## NiCuAl2 (Fm-3m), (110) surface, 8.2 Å film
r²SCAN results
surface energy per unit area: 1.47 J/m2

## TiGeN2O(010) (Cc, no. 9), 12.0 Å film
TM results
remark: doubtful: it includes the strain energy of another functional's geometry
surface energy per unit area: 1.46 J/m2

## RbAuC2 (P4/mmm), (110) surface, 12.6 Å film
LDA results
remark: doubtful: it includes the strain energy of another functional's geometry
surface energy per unit area: 0.27 J/m2

## TiVMoPt intermetallic (F-43m, no. 216), (110) surface plane, 6.5 Å film
MS0 results
remark: doubtful: it includes the strain energy of another functional's geometry
surface energy per unit area: 2.57 J/m2

## platinum nickel silicide (PtNi2Si3) (R3m, no. 160), (11-20) surface plane, 5.6 Å film
HSE results
remark: doubtful: it includes the strain energy of another functional's geometry
surface energy per unit area: 1.56 J/m2

## Nb2CoNi3 intermetallic (P63/mmc, no. 194), (10-10) surface plane, 4.1 Å film
HISS results
remark: doubtful: it includes the strain energy of another functional's geometry
surface energy per unit area: 2.20 J/m2

## YMn2PN (Cmcm), (100) surface, 7.1 Å film
r²SCAN results
surface energy per unit area: 1.71 J/m2

## BaCF(010) (C2/m, no. 12), 4.3 Å film
PBEsol+D3 results
remark: doubtful: it includes the strain energy of another functional's geometry
surface energy per unit area: 0.61 J/m2

## NiGeO3 (R-3), (0001) surface, 4.5 Å film
vdW-DF-cx results
remark: doubtful: it includes the strain energy of another functional's geometry
surface energy per unit area: 1.12 J/m2

## barium copper phosphide (BaCu8P4) (P-1, no. 2), (100) surface plane, 15.1 Å film
r²SCAN results
surface energy per unit area: 1.02 J/m2

## titanium tin nitride (Ti3Sn2N5) (C2/m, no. 12), (100) surface plane, 20.0 Å film
GGA-PBEsol results
surface energy per unit area: -0.94 J/m2

## orthorhombic LaVO3(100), 8.2 Å film
GGA-PBEsol results
remark: not the ground state
surface energy per unit area: 1.30 J/m2